Task: estimate the harmonic transition-state theory on r2SCAN+rVV10//rev-vdW-DF2 result for the elementary step SiHCl* + * → SiCl* + H* on Rh(111) (remark: the same calculation in rev-vdW-DF2 missed its lab check on barriers; the saddle is mainly another motion than the bond's breaking; the slab's lower magnetic state isn't used).
Answer: log10(k1/s⁻¹), forward step, T = 200 °C 10.1, log10(k1/s⁻¹), forward step, T = 300 °C 10.6, log10(k1/s⁻¹), forward step, T = 400 °C 10.9 and lg(k_rev/s⁻¹) at 300 °C, site-normalised, unit coverages 3.6

Task: estimate the r2SCAN result for the carbon interstitial in quartz (SiO2) [P3221, no. 154].
Answer: QTAIM charge of the C atom with the defect in the +4 charge state 2.29 e, QTAIM charge of the C atom with the defect in the +2 charge state 1.03 e, QTAIM charge of the C atom with the defect in the 0 charge state -0.38 e, QTAIM charge of the C atom with the defect in the -1 charge state -0.96 e and QTAIM charge of the C atom with the defect in the -2 charge state -1.61 e

Q: What does PBEsol ΔSCF on r2SCAN geometries give for an yttrium–vacancy defect pair (Y_Hf–V_O) in ordered Hf0.5Zr0.5O2 [Pc, no. 7] (polar orthorhombic phase, Hf and Zr in alternate (001) planes, charge +1, on the O site with 2 Hf at 2.04 to 2.13 Å and 1 Zr at 2.17 Å, atom: O with 2 Zr at 2.12 to 2.24 Å, 1 Hf at 2.17 Å and 1 Y at 2.27 Å, 2.3 Å from the defect) (remark: such values missed their lab check)?
A: The O 1s binding energy shift with respect to the corresponding site in the pristine bulk is -0.14 eV and the O 1s BE shift referenced to the mean over O sites in the pristine host is 0.09 eV.

Task: estimate the vdW-DF2 result for SiF4 on clean W(110) (molecular adsorption, coverage 0.88 nm⁻²) (remark: partly dissociated, with a bond stretched by over 18%; at best metastable, as a reacted form is lower in r2SCAN+rVV10).
Answer: shortest bond from adsorbate Si to surface W 2.61 Å

Task: estimate the optB88-vdW//r2SCAN+rVV10 result for the reaction O-H* + MoOF4 → O-MoF4(OH)* on non-crystalline Ta2O5 with 4.7 surface OH groups per square nanometer (in-plane cell area 1.27 nm²) (remark: r2SCAN+rVV10 missed its lab check on barriers; a lower path may exist; a proton moves first, over the path's highest saddle; one patch of a glass that a learned potential made; the slab has a lower form).
Answer: transition-state energy of a proton's move on adsorption (relative to the separated reactants) -1.06 eV

Q: What does ωB97M-V//ωB97X-D3(BJ) give for gaseous IrO2F⁺ (cation of: fluorodioxoiridium)?
A: The spin multiplicity of the ground state is 2.

Task: estimate the PBEsol ΔSCF on r2SCAN+rVV10 geometries result for a Si atom (bonded to 2 H and I, and to O of the surface) of intact adsorbed SiH2I2 on non-crystalline Al2O3 carrying 7.2 OH per nm² of surface (surface coverage 0.90 nm⁻²) (remark: not checked against measurements; one small patch, and a learned potential made the glass; the surface is metastable, as it has a lower form; partly dissociated, with a bond stretched by over 18%; a bond of the surface opens).
Answer: Si 2p3/2 XPS chemical shift vs. Si bonded to 2 H and 2 I in SiH2I2 vapor -0.94 eV

Q: What does RPBE//rev-vdW-DF2 give for Ni(cyclo[CCHCHCHCH]) adsorbed on Al/Ni-terminated NiAl(110) precovered with 1.8 Ni(Cp) per nm² (slab cell with a surface area of 1.64 nm²) (remark: the same calculation in rev-vdW-DF2 missed its lab check on clean surfaces)?
A: The E_f [reference phases: Ni(s), CH4(g), H2(g)] is 7.89 eV.

Task: estimate the r2SCAN on r2SCAN+rVV10 geometries result for a surface Cu atom (bonded to 9 Cu, and to P of the adsorbate; level with the adsorbate-free surface's top heavy atom) beside reacted POCl3 (split into Cl2OP (on Cu) and Cl (on Cu)) on clean Cu(111) (surface coverage 1.14 nm⁻²) (remark: other products may be lower).
Answer: Cu Bader charge (ground state) -0.01 e and Bader charge of Cu with the core hole (hole charge included) 0.49 e

Task: estimate the PBEsol on HSE06 geometries result for Ga on As's site in zinc-blende GaAs [F-43m] (charge -1, spin 1/2, about C3v symmetry, nucleus: As with 4 Ga at 2.45 Å, 7.96 Å from the atom with the most spin, mean of 3 alike) (remark: the isotropic part lacks core polarization; in a test radical the isotropic part was over 25% off the all-electron value).
Answer: ⁷⁵As isotropic hyperfine coupling constant a_iso 4.17 MHz and ⁷⁵As anisotropic hyperfine constant b (A∥ = a + 2b) 3.92 MHz

Q: What does PBEsol on r2SCAN geometries give for an extra Li atom in ordinary-density amorphous SiO2 built by bond switching (q = +1 e, Fermi level in mid-gap, arithmetic mean over the global-minimum sites of the cells) (remark: not checked against measurements; the glass is a bond-switching model)?
A: The E_sol (ref. bulk Li) is -1.67 eV and the solution energy relative to a free Li atom is -3.35 eV.

Q: What does r2SCAN give for silver incorporated on the aluminum sublattice in wurtzite AlN [P63mc, no. 186]?
A: The dNN(Ag–N) at q = -2 is 2.23 Å and the Ag displacement from the ideal lattice site, charge state -2 is 0.13 Å.

Q: What does r2SCAN+rVV10 give for initially clean Si(111)-(2×2) adatom–rest-atom surface after adsorption of 11.7 H atoms per nm² (1.53 nm² slab cell) (remark: a rebuilt layer, which a real surface needn't reach)?
A: The number of broken back bonds per cell is 9.

Q: What does PBEsol give for a periodic (100) heterostructure of rutile-structured TiO2 and ZrO2 (alternating 3 and 3 cation layers, zero stress, space group P2, axes of the ideal rutile cell) (remark: the same calculation in PBEsol on the r2SCAN+rVV10 structure missed its lab check)?
A: The ion-clamped dielectric constant in the a direction is 5.79, the relative permittivity at optical frequencies for E ∥ b is 5.89 and the optical dielectric constant along the c axis is 6.17.

Task: estimate the r2SCAN+rVV10 result for the reaction Si3H8(g) → SiH(SiH3)2* + H* (dissociative adsorption; SiH(SiH3)2 goes to the Ge atom and H to the Si atom) at the two atoms of one dimer (bare Si and bare Ge) on clean Si(001)-2×1 (2.36 nm² cell) (remark: not checked against measurements).
Answer: E_ads of the unreacted molecule (negative = bound) -0.83 eV and reaction energy from separated reactants to product -2.50 eV

Task: estimate the PBEsol result for the tetragonal P42/nmc phase of ZrO2 with Si on 3.12% of the cation sublattice and charge-uncompensated vacancies on 1.56% of the O sublattice (zero stress, one Zr31SiO63 special quasirandom structure (SQS)) (remark: not checked against measurements).
Answer: average high-frequency dielectric constant ε∞ 5.77

Task: estimate the harmonic transition-state theory on rev-vdW-DF2 result for the reaction of adsorbed cyclo[CCHCHCHCHCH] with adsorbed O to adsorbed cyclo[CCCHCHCHCH] and OH on Ru(10-11) (remark: this method missed its lab check on barriers).
Answer: log10 of the forward rate constant in s⁻¹ at 200 °C, per site at unit coverages -1.8, log10 of the forward rate constant in s⁻¹ at 300 °C, per site at unit coverages 0.9, log10 of the forward rate constant in s⁻¹ at 400 °C, per site at unit coverages 2.8 and lg(k_rev/s⁻¹) at 300 °C, site-normalised, unit coverages 3.8

Q: What does r2SCAN-D4//PBE0-D3(BJ) give for the gas-phase reaction WOF4 + H2 → W(O)HF3 + HF (remark: not checked against measurements)?
A: The ΔH‡ (298 K), one step, relative to separated reactants is 157.1 kJ mol⁻¹.

Q: What does RPBE//rev-vdW-DF2 give for AlHBr* dissociation to AlH* + Br* on the (110) face of the γ phase of TiAl, Al-terminated?
A: The Ea from the adsorbed reactant is 0.27 eV.

Q: What does LC-ωPBE-D3(BJ)/SMD//B3LYP-D4 with no outer waters give for the aqueous conversion of [CoF3(H2O)2]⁻ (trigonal bipyramidal, quartet) to [CoF3(H2O)]⁻ (tetrahedral, quartet) (liquid water as the balancing species) (remark: not checked against measurements)?
A: The ΔG° at 25 °C is -14.8 kJ mol⁻¹.

Q: What does r2SCAN give for an O atom (neighbours Ga at 1.87 Å (which has 4 O), Ga at 1.98 Å (5 O), Ga at 2.10 Å (6 O); 3.21 Å from the defect) at an O vacancy (charge +1; the missing O was bonded to 3 Ga; nearest metals Ga at 1.9 Å, Ga at 2.4 Å, Ga at 3.0 Å, Ga at 3.2 Å and Ga at 3.7 Å) in amorphous Ga2O3 (remark: a learned potential made the glass; this form is never the stable one in HSE06)?
A: The s contribution to the local spin moment in the PAW sphere is 0.006 electrons and the p contribution to the atom's net spin in its projector augmented-wave (PAW) sphere is 0.043 electrons.

Task: estimate the r2SCAN+rVV10//rev-vdW-DF2 result for Al(C2H5)3 adsorbed on the (111) face of Al3Sc terminated by both aluminum and scandium and already bearing 10.3 scandium adatoms per square nanometer (slab cell with a surface area of 1.16 nm²) (remark: the same calculation in rev-vdW-DF2 missed its lab check on clean surfaces; the surface itself rearranges).
Answer: E_ads (negative if bound) -3.29 eV and change in adsorption energy relative to the clean surface (positive = weaker binding) -1.83 eV

Q: What does B2GP-PLYP-D3(BJ)//ωB97X-D3(BJ) give for the splitting of a free NiOF molecule into neutral NiF and O fragments (remark: not checked against measurements)?
A: The ΔE_diss(0 K) is 3.93 eV.

Task: estimate the B3LYP-D4/C-PCM result for the Si-N bond-breaking reaction in wet etching of silicon nitride by aqueous HF plus H3O⁺ (cluster model Si(NHSiH3)2(NH2)-NH2) (reactants plus 3 explicit H2O, preformed etchant complex conc. 1 M, associative mechanism) (remark: this method missed its lab check; rough, as its top isn't a saddle; ωB97M-V's Si-N barriers are far below those from measured etch rates).
Answer: increase in Gibbs energy at 25 °C across the pair of points setting the barrier in ωB97M-V 32.9 kJ mol⁻¹